DFT results

clean monoclinic HfO2(-111) surface, N atom (bonded to 2 C and Sn, and to Hf of the surface; one of 2 alike) of intact adsorbed Sn(NMe2)4, coverage 0.76 × 10¹⁴ cm⁻²
functional: r2SCAN+rVV10
bond distance R(N–C): 1.47 angstrom
bond distance R(N–Sn): 2.16 angstrom
adsorbate–substrate bond distance d(N–Hf): 2.28 angstrom
perpendicular height above the outermost heavy atom of the adsorbate-free substrate: 1.4 angstrom

amorphous 4:1:1 indium-gallium-zinc oxide, O atom (bonded to 4 In at 2.15 to 2.28 Å), melt-quench model no. 7, without defects
functional: r²SCAN
remark: such values missed their lab check; a learned potential made the glass
nuclear quadrupole coupling constant C_Q of ¹⁷O: -2.67 MHz
EFG asymmetry parameter η: 0.26

(101) face of α-cristobalite (SiO2) bearing 4.9 single silanols (≡Si–OH) per square nanometre, reaction O-H* + SiH3(NEt2) → O-SiH3* + HNEt2 (first ligand exchange), simulation box cross-sectional area: 1.63 nm2
functional: HSE06-D3(BJ)//r2SCAN+rVV10 with a ωB97M-V cluster correction
remark: r2SCAN+rVV10 missed its lab check on barriers
forward barrier from the adsorbed state: 0.26 eV
E(TS) − E(separated reactants): -0.55 eV
activation barrier for the reverse reaction, starting from the adsorbed products: 0.88 eV
overall barrier height including desorption, max(E_j − E_i) over all states i and later states j: 0.72 eV

pristine RuAl(110), ordered monolayer of the thiol C11H24OS (R-SH → RS* + ½ H2, R = 11-hydroxyundecyl), molecules packed at 5.32 per nm², 2 to a cell
functional: rev-vdW-DF2
remark: not checked against measurements; r2SCAN+rVV10's magnetism here may be an artefact
energy change per molecule on reaction of the gas with the uncoated surface (negative if energy is released): -3.04 eV
area-normalised energy of reaction between the uncoated substrate and the vapour (negative when exothermic): -16.2 eV/nm²
Φ_bare: 4.94 eV

shorted ferroelectric capacitor with P4mm PbZr0.5Ti0.5O3(001) meeting the terminal Ni plane of NiAl(001) at both interfaces, 16 cation planes thick, ending in (Zr,Ti)O2 below and PbO above, ordered alloy, CsCl-type NiAl strained to fit the film, abrupt single-domain model, polarized away from the top interface, planes counted from the interface that the polarization points away from
functional: r2SCAN+rVV10
remark: not checked against measurements
local cation–anion polar displacement normal to the interface at cation plane 7: 0.38 angstrom
local cation–anion polar displacement normal to the interface at cation plane 8: 0.28 angstrom
local cation–anion polar displacement normal to the interface at cation plane 9: 0.38 angstrom
local cation–anion polar displacement normal to the interface at cation plane 10: 0.28 angstrom
local cation–anion polar displacement normal to the interface at cation plane 11: 0.38 angstrom
local cation–anion polar displacement normal to the interface at cation plane 12: 0.28 angstrom

GaN(10-10), with one NH2 on each top Ga and one H on each top N, after adsorbing 8.1 HCl per nm², 0.99 nm² cell
functional: r2SCAN+rVV10
energy of the highest occupied electronic state in the slab's upper half, with the vacuum level at zero: -6.69 eV
E_LUMO − E_vac for the upper half of the slab: -4.24 eV

Nb at an Ti site in a-Ti42Si8N50, averaged over sites
functional: r²SCAN
remark: not checked against measurements; a learned potential made the glass; other atoms move most in some hops; sites were chosen for an easy hop of the host's atom
relative activation energy for vacancy hopping vs Ti (barrier difference less binding): 0.27 eV

rutile TiO2 (space group P42/mnm), Cu_Ti defect, total magnetic moment 1 μB for q = -2 and 0 μB for q = -3
functional: DD-r2SCAN
remark: a lower electronic state was found; depends on the cell's size; the host also self-traps holes; such values missed their lab check
vertical optical emission energy, defect to valence band, charge -3 before capture: 2.19 eV

Mo3Si (space group Pm-3n), Ag_Si defect, chemical potentials bounded by the elemental phases or spontaneous vacancy formation, competing compounds not considered
functional: r²SCAN
remark: not checked against measurements
Ag impurity formation energy in the Mo-rich limit, referenced to bulk Ag: 1.48 eV
Ag impurity formation energy in the Si-rich limit, referenced to bulk Ag: 2.81 eV

monoclinic Ga2O3, Zn_Ga-N_O associate, charge +2, at a 4-fold site of Ga and a 3-fold site of O, C1 symmetry, atom: the defect's N, with 1 O and 1 Zn as neighbours
functional: r²SCAN
∠O–N–Zn: 117 deg

bilayer of GaSe-type Ga2SSe (S-Ga-Ga-Se from the bottom) on H-MoTe2 sliding from AbA BccB to AbA CaaC stacking, stacking listed bottom to top, anions in uppercase, layers strained to a common in-plane lattice constant
functional: LDA
remark: not checked against measurements
unit cell length a: 3.539 angstrom
change in electrostatic potential difference across the slab (vacuum above minus vacuum below): 88.9 mV
switchable out-of-plane polarization P_2D (half the absolute change in dipole per area): 0.394 pC/m
sliding barrier (out of AbA BccB stacking): 26.89 meV per unit cell
sliding barrier per area (out of AbA BccB stacking): 2.479 meV/Å²
sliding barrier (out of AbA CaaC stacking): 9.89 meV per unit cell

gas-phase dissociative ionization e⁻ + Y(NH2)(NMe2)2 → Y(NMe2)2⁺ + NH2 + 2 e⁻
functional: r2SCAN-D4//ωB97X-D3(BJ)
remark: not checked against measurements
minimum energy thermochemically required for the reaction at 0 K: 9.06 eV

the reaction Ni(tmeda)Cl* → Ni(tmeda)* + Cl* on Ni/Si-terminated NiSi(010) (axes b < a < c), tmeda: tetramethylethylenediamine
functional: r2SCAN+rVV10//rev-vdW-DF2
remark: the same calculation in rev-vdW-DF2 missed its lab check; only an estimate, as no saddle converged
activation energy (E_a) relative to the adsorbed reactant state: 0.31 eV

monoclinic ZrO2 (space group P21/c), N_O-Ge_Zr associate, charge +1, at a 3-fold site of O, C1 symmetry, local vibrational mode: the only one, mainly a stretch of O-N
functional: HSE06 at r2SCAN's lattice
remark: its lab check passed, but had no case like this
harmonic vibrational frequency: 925 cm⁻¹

zircon-type HfSiO4, Co_Hf defect, most favourable atomic arrangement for each defect charge
functional: DD-r2SCAN
remark: not checked against measurements
V_rel (q = 0): -3.3 Å^3

gas-phase ion-pair formation e⁻ + Zr(NMe2)3(O2CH) → Zr(NMe2)3⁺ + O2CH⁻ + e⁻
functional: r2SCAN-D4//ωB97X-D3(BJ)
remark: not checked against measurements
minimum energy thermochemically required for the reaction at 0 K: 7.28 eV

H-covered Si(110), band of the bend of SiH bonded to Ge and two Si (2 modes per cell) at the reacting site after the step H* + H* → H2(g) (at two bonded surface atoms (Si-H and Ge-H)), 1.3 nm² cell
functional: PBEsol
remark: not checked against measurements; the product may have lower forms
out-of-plane IR intensity per cell: 0.9 km/mol

intermediate in the aqueous cleavage of the Si-O bond of Si(OSiH3)2(O⁻)-OSiH3 (a cluster model of SiO2 in an alkali) by H3PO4, 3 further explicit waters, etchant at 1 mol/L, associative path; at this point: adduct
functional: B3LYP-D4/C-PCM
d(Si–O) for the bond to the leaving group: 1.688 angstrom

alpha-Al2O3 (space group R-3c), As on O's site, net spin 1 μB at charge +2 and 0 μB at charge +1
functional: r²SCAN
remark: one charge is never the lowest (negative U)
configuration-coordinate difference ΔQ between the q = +2 and q = +1 equilibrium geometries: 2.33 amu^½ Å
maximum displacement of any atom between the q = +2 and q = +1 geometries: 0.19 angstrom

zinc-blende GaAs (space group F-43m), Na on Ga's site, net spin 1 μB at charge -1 and 0 μB at charge -2
functional: HSE06
configuration-coordinate difference ΔQ between the q = -1 and q = -2 equilibrium geometries: 5.18 amu^½ Å
maximum displacement of any atom between the q = -1 and q = -2 geometries: 0.45 angstrom

AlP (F-43m) with Be on 3.12% of the Al sites (7.6×10²⁰ cm⁻³), periodic array of neutral dopants, at the undoped r2SCAN lattice
functional: r²SCAN
remark: not checked against measurements
average relative lattice constant change expected on relaxing the supercell: -0.248 %
linear lattice strain per unit dopant concentration: -3.27 Å^3
theoretical bandgap variation arising from impurity-induced lattice strain alone: -0.013 eV

amorphous Ga-Zn oxide (Ga:Zn = 1:1), O atom (bonded to 2 Ga and 1 Zn; 1.61 Å from the defect) at interstitial H (charge -1; as a hydroxyl; nearest metals Zn at 2.2 Å, Zn at 2.4 Å, Ga at 2.5 Å, Ga at 3.0 Å and Ga at 3.0 Å)
functional: HSE06 on r2SCAN geometries
remark: such values missed their lab check; a learned potential made the glass; metals trap two of the electrons; includes a lasting rearrangement of the glass
nuclear quadrupole coupling constant C_Q of ¹⁷O: -3.92 MHz

wurtzite AlN, Ru_Al defect, charge -1, spin 1, about C3v symmetry, nucleus: Al with 4 N at 1.86 to 1.93 Å, 3.21 Å from the atom with the most spin, mean of 3 alike
functional: DD-PBE0 on HSE06 geometries
remark: the ground state is unsure; the isotropic part lacks core polarization
a_iso(²⁷Al): 4.87 MHz
²⁷Al anisotropic hyperfine constant b (A∥ = a + 2b): 0.53 MHz

amorphous InGaZnO4 generated with a cooling rate of 270 K/ps, O atom (neighbours Ga at 1.92 Å (which has 4 O), Zn at 1.96 Å (4 O), Zn at 2.07 Å (4 O), Zn at 2.08 Å (4 O); 2.9 Å from the defect) at an O vacancy (charge +2; the missing O was bonded to 2 In and 2 Zn; nearest metals In at 2.4 Å, Zn at 2.4 Å, In at 2.4 Å, Zn at 2.5 Å and Zn at 3.2 Å), broadening of 1 eV, energy axis shifted so the ZnO peak matches experiment
functional: LAK with a full core hole on r2SCAN geometries
remark: not checked against measurements; a learned potential made the glass
oxygen K-shell absorption cross-section σ at the spectrum's only peak: 1.30 Mb